compound; case; theory; remark; C_Q(¹⁷O) [MHz]
amorphous In-Ga-Zn oxide (In:Ga:Zn = 3:2:1); "O atom (bonded to 3 In and 1 Ga; 3.69 Å from the defect) at interstitial H (charge -1; as H on metal; nearest metals In at 1.8 Å, Ga at 2.0 Å, Zn at 2.0 Å, Ga at 2.8 Å and Ga at 3.1 Å)"; LAK on r²SCAN geometries; "such values missed their lab check; a learned potential made the glass; usually not the lowest form at this charge"; -2.95